Computed values

Pb₂Sn₂TeSe₃ (space group Cm); SOGGA11; hole effective mass mh* harmonically averaged over directions 0.232 m0
Ni6Ga8Al (space group R-3), (0001) surface, 9.7 Å film; r2SCAN; E_surf 1.59 J m-2
RbAgPtF₆ (space group P312), neutral silver self-interstitial (Agᵢ), supercell size: 27 atoms; PBEsol (remark: doubtful); total spin moment per cell 0.407 μ_B; largest local spin magnetic moment μ_spin 0.048 μ_B
La₃Rh₉P₂ (space group P3̄m1), neutral missing lanthanum atom (v_La) (site 2 of 2), 28-atom cell, chemical potentials of the pure elements; r²SCAN-L (remark: doubtful: it includes the strain energy of another functional's geometry); E_form 5.53 eV